Ruthenium substituting for titanium in rutile titanium dioxide (spin-polarized, total moment 2 μB at charge state +2 and 3 μB at charge state +1) was studied in r²SCAN (remark: depends on the cell's size; the host also self-traps holes; such energies were too low in their lab check), where its vertical photoionization energy (hole release from charge +2) equals 0.75 eV.